Computed values

Q: What does r²SCAN give for Cu2AgPS4 [Pmn21]?
A: The ⟨q_Bader⟩(Ag) is 0.46 e, the ⟨q_Bader⟩(Cu) is 0.56 e, the ⟨q_Bader⟩(P) is 1.31 e and the ⟨q_Bader⟩(S) is -0.72 e.

Q: What does r²SCAN give for Sn2CuBaS4 [Cmcm]?
A: The ⟨q_Bader⟩(Ba) is 1.48 e, the ⟨q_Bader⟩(Cu) is 0.48 e, the ⟨q_Bader⟩(Sn) is 1.20 e and the ⟨q_Bader⟩(S) is -1.09 e.

Q: What does r²SCAN+rVV10 give for C10H7F3O3 [P-1]?
A: The ⟨q_Bader⟩(C) is 0.44 e, the ⟨q_Bader⟩(H) is 0.17 e, the ⟨q_Bader⟩(O) is -1.18 e and the ⟨q_Bader⟩(F) is -0.68 e.

Q: What does r²SCAN+rVV10 give for FrH2Cl3 [C2/c]?
A: The ⟨q_Bader⟩(Fr) is 0.89 e, the ⟨q_Bader⟩(H) is 0.41 e and the ⟨q_Bader⟩(Cl) is -0.57 e.